First-principles data

Calculations on an O atom (in OH; bonded to H, and to Si of the surface; donating an H bond to O) of reacted H2O2 (split into OH (on Si) and CH4O (with CH3 from the slab, with no bond to the surface)) on amorphous SiO₂ bearing 4.1 silicon-bound CH₃ groups per square nanometer (coverage 0.69 per nm²) with r2SCAN on r2SCAN+rVV10 geometries (remark: one small patch, and a learned potential made the glass; other products may be lower) yield a ground-state partial charge on O from Bader analysis of -1.51 e, a final-state partial charge on O from Bader analysis, including the charge of the core hole of -0.88 e and a screening electrons gained by the adsorbate with the core hole (Bader count, which overstates charge transfer) of 0.23.
With r2SCAN on r2SCAN+rVV10 geometries, we obtain for a surface O atom (bonded to H and 2 Al, and to Sn of the adsorbate; donating 2 H bonds to O; 0.1 Å above the adsorbate-free surface's top heavy atom) beside intact adsorbed Sn(OMe)4 on hydroxylated α-Al₂O₃(0001) surface with 15.3 bridging OH groups per nm² (coverage 0.73 per nm²) a ground-state partial charge on O from Bader analysis of -1.43 e and a final-state partial charge on O from Bader analysis, including the charge of the core hole of -0.94 e.
Calculations on a surface O atom (bonded to Hf, and to W of the adsorbate; 0.9 Å below the adsorbate-free surface's top heavy atom) beside intact adsorbed WF6 on amorphous HfO₂ bearing 6.7 OH groups per square nanometer (coverage 0.84 per nm²) with r2SCAN on r2SCAN+rVV10 geometries (remark: one small patch, and a learned potential made the glass; partly dissociated, with a bond stretched by over 18%; a bond of the surface opens) yield a ground-state partial charge on O from Bader analysis of -0.97 e and a final-state partial charge on O from Bader analysis, including the charge of the core hole of -0.62 e.
With DFT-r2SCAN, we obtain for the F–Al complex (F_{O}–Al_{Ga}) in InGaZnO₄ (IGZO) [P2/m, #10] (Ga and Zn ordered in rows, charge +1, on the O site with 1 Ga at 1.94 Å and 3 In at 2.21 to 2.23 Å) an O Bader charge averaged over 2 atoms located 2.0 Å from the center of the defect of -1.44 e, a Q_O (Bader, single atom at r = 2.1 Å from the defect centre) of -1.45 e, a Q_O (Bader, single atom at r = 2.9 Å from the defect centre) of -1.40 e, an In Bader charge averaged over 3 atoms located 3.1 Å from the center of the defect of 1.94 e, a Q_Ga (Bader, single atom at r = 3.4 Å from the defect centre) of 1.93 e and an O Bader charge averaged over 2 atoms located 3.7 Å from the center of the defect of -1.27 e.
Calculations on Pd on Zr's site in monoclinic ZrO2 [P21/c] (charge -2) with DFT-r2SCAN yield a mean net Bader charge of 2 oxygen atoms located 2.0 Å from the center of the defect (algebraically lower of 2 site types there) of -1.24 e, a mean Bader charge on the 2 O atoms in the higher-valued of 2 groups at 2.0 Å from the defect centre of -1.17 e, a Q_Zr (Bader, single atom at r = 2.9 Å from the defect centre) of 2.63 e, a partial charge q from Bader analysis of one O atom 3.0 Å away from the defect center, the lower in signed value of 2 types there of -1.29 e, a net Bader charge of one oxygen atom located 3.0 Å from the center of the defect, for the higher-valued of 2 kinds of site there of -1.23 e and an O Bader charge averaged over 2 atoms located 3.1 Å from the center of the defect of -1.31 e.